First-principles data

SbSnTi₄ (No. 107); DFT-r2SCAN; number of 3d electrons per titanium atom in filled states 3.0; mean energy of the filled titanium 3d states measured from the Fermi level -1.47 eV; number of 5s electrons per tin atom in filled states 1.4; mean energy of the filled tin 5s states measured from the Fermi level -8.09 eV; number of 5p electrons per tin atom in filled states 3.3; mean energy of the filled tin 5p states measured from the Fermi level -2.81 eV
PtAu14Sn (Amm2); DFT-r2SCAN; number of 5p electrons per tin atom in filled states 2.8; mean energy of the filled tin 5p states measured from the Fermi level -4.68 eV
Dy₃Ga₂ (No. 140); DFT-r2SCAN; number of 5d electrons per dysprosium atom in filled states 2.0; mean energy of the filled dysprosium 5d states measured from the Fermi level -1.58 eV; number of 4s electrons per gallium atom in filled states 1.2; mean energy of the filled gallium 4s states measured from the Fermi level -6.07 eV; number of 4p electrons per gallium atom in filled states 2.5; mean energy of the filled gallium 4p states measured from the Fermi level -1.47 eV
GaRh₄Zn₃ (No. 139); DFT-r2SCAN; number of 4p electrons per gallium atom in filled states 2.4; mean energy of the filled gallium 4p states measured from the Fermi level -3.87 eV
La4AsPSe2 (P2/m); r2SCAN+rVV10; number of 5d electrons per lanthanum atom in filled states 2.0; number of 4f electrons per lanthanum atom in filled states 0.2; mean energy of the filled lanthanum 4f states measured from the Fermi level -2.37 eV; number of 4s electrons per arsenic atom in filled states 1.4; mean energy of the filled arsenic 4s states measured from the Fermi level -10.56 eV; number of 4p electrons per arsenic atom in filled states 3.7
MgSi2B12 (Pnma); DFT-r2SCAN; number of 3p electrons per silicon atom in filled states 2.6; Si 3p-band center vs. VBM (occupied states) -2.69 eV; number of 2p electrons per boron atom in filled states 2.5; B 2p-band center vs. VBM (occupied states) -4.78 eV
LaNi₂PSb (No. 129); DFT-r2SCAN; number of 5d electrons per lanthanum atom in filled states 2.4; mean energy of the filled lanthanum 5d states measured from the Fermi level -3.22 eV; number of 4f electrons per lanthanum atom in filled states 0.2; mean energy of the filled lanthanum 4f states measured from the Fermi level -2.09 eV; number of 3d electrons per nickel atom in filled states 8.9; mean energy of the filled nickel 3d states measured from the Fermi level -2.10 eV
HfZrTa2Si2 (I4mm); DFT-r2SCAN; number of 3p electrons per silicon atom in filled states 3.0; mean energy of the filled silicon 3p states measured from the Fermi level -3.10 eV
Sn3TeSe6 (P21/m); r2SCAN+rVV10; number of 4p electrons per selenium atom in filled states 4.4; mean energy of the filled selenium 4p states measured from the Fermi level -2.85 eV
B₇H₈O₁₆Sm (No. 2); r2SCAN+rVV10; number of 5d electrons per samarium atom in filled states 1.1; Sm 5d-band center vs. VBM (occupied states) -2.99 eV; number of 1s electrons per hydrogen atom in filled states 0.4; H 1s-band center vs. VBM (occupied states) -6.57 eV; number of 2p electrons per boron atom in filled states 1.1; B 2p-band center vs. VBM (occupied states) -5.24 eV
C11H15ClN4O (P-1); r2SCAN+rVV10; number of 2p electrons per nitrogen atom in filled states 3.9; N 2p-band center vs. VBM (occupied states) -4.54 eV; number of 3p electrons per chlorine atom in filled states 5.1; Cl 3p-band center vs. VBM (occupied states) -3.38 eV
BaS₄SnZn (No. 43); r2SCAN+rVV10; number of 5p electrons per barium atom in filled states 6.0; Ba 5p-band center vs. VBM (occupied states) -11.57 eV; number of 3d electrons per zinc atom in filled states 10; Zn 3d-band center vs. VBM (occupied states) -5.66 eV; number of 5s electrons per tin atom in filled states 1.2; Sn 5s-band center vs. VBM (occupied states) -8.00 eV